DFT (r2SCAN) gives Si on Y's site next to Si on Y's site in cubic Y2O3 [Ia-3] (charge +2, C1 symmetry, local vibrational mode: the 4th highest of 8) (remark: its lab check passed, but had no case like this) an isotope shift of the harmonic wavenumber (³⁰Si in place of ²⁸Si at both of the defect's Si) of -11.3 cm-1.
RPBE//rev-vdW-DF2 predicts that the reaction Ru(CH2CHCHCH2)(PhEt)* → Ru(CH2CHCCH2)(PhEt)* + H* on Ru(10-15) precovered with 1.2 PhEt per nm² (1.69 nm² cell, PhEt: ethylbenzene) (remark: an adsorbate's ring lies on the surface, and has nearly left its metal) has an activation barrier from the adsorbed reactant of 0.63 eV.